DFT results

Task: estimate the PBEsol result for Nb2WRuO8 (Cmmm).
Answer: elastic Debye temperature θD 568.9 K

Q: What does PBEsol give for ReCr5 (P-1)?
A: The elastic Debye temperature θD is 532.9 K.

Task: estimate the r2SCAN result for CdBe2HgTe4 (I-42m).
Answer: elastic Debye temperature θD 210.2 K

Q: What does PBEsol give for Hf2InB2 (Cmmm)?
A: The elastic Debye temperature θD is 375.5 K.

Q: What does SOGGA11 give for CsRbK2Pt2Te4 (C2)?
A: The elastic Debye temperature θD is 106.6 K.

Task: estimate the PBEsol result for CaCdC4N4S4 (C2).
Answer: elastic Debye temperature θD 197.5 K

Task: estimate the MACE-MPA-0 (machine-learned potential) result for Al3Ga2P5 (Imm2).
Answer: elastic Debye temperature θD 457.3 K

Task: estimate the PBEsol result for ordered Cd0.75Hg0.25S (Amm2).
Answer: elastic Debye temperature θD 201.3 K

Q: What does PET-OMAD-S+D3(BJ) (machine-learned potential) give for Cd6S4TeSe (C2)?
A: The elastic Debye temperature θD is 275.5 K.

Q: What does BEEF-vdW give for Ba2SO (P-4m2)?
A: The elastic Debye temperature θD is 116.4 K.

Q: What does PBEsol give for Sr2AsCl (R-3m)?
A: The elastic Debye temperature θD is 232.4 K.

Q: What does HSE06 give for YSi (P21/m)?
A: The elastic Debye temperature θD is 476.0 K.

Task: estimate the rigid-ion Morse (force field) result for BaSrSn3O8 (Cm).
Answer: elastic Debye temperature θD 336.2 K

Q: What does PBEsol give for AgAu3In4O8 (R-3m)?
A: The elastic Debye temperature θD is 269.4 K.

Q: What does HSE06 give for Mg3CdHgSeTe4 (Cm)?
A: The elastic Debye temperature θD is 178.5 K.

Task: estimate the PBEsol result for CaLa2Pt2PdSn3 (Amm2).
Answer: elastic Debye temperature θD 254.4 K

Q: What does HSE06 give for CsKPtTe2 (Imm2)?
A: The elastic Debye temperature θD is 116.5 K.

Q: What does PET-OMAD-S (machine-learned potential) give for HgAl2Te2Se2 (P1)?
A: The elastic Debye temperature θD is 194.2 K.

Task: estimate the PBEsol result for WPd4Au (Pmmm).
Answer: elastic Debye temperature θD 324.2 K

Q: What does r2SCAN give for TaMoC2 (P2)?
A: The elastic Debye temperature θD is 593.9 K.

Q: What does PBEsol give for MgPbSSe (P-6m2)?
A: The elastic Debye temperature θD is 240.7 K.

Q: What does SevenNet-0 (machine-learned potential) give for BaIrPtS5O (P1)?
A: The elastic Debye temperature θD is 186.9 K.

Q: What does PBEsol give for CsRbNaYCl6 (F-43m)?
A: The elastic Debye temperature θD is 203.7 K.

Q: What does PET-OMAD-S (machine-learned potential) give for Nb4B7C (P-6m2)?
A: The elastic Debye temperature θD is 813.6 K.